Computed values

formula & symmetry & system & functional & remark & result \\
\hline
Li2CuO2 (lithium cuprate) & C2/m & - & HSE & doubtful & theoretical max. energy gap near E_F 2.911 eV \\
Sr2BaS3 & Immm & S-site O (OS) (site 1 of 2), site fraction 1/15 & DD-PBE0+SOC & - & theoretical max. energy gap near E_F 3.812 eV; theoretical E_gap (HOMO-LUMO) 3.812 eV \\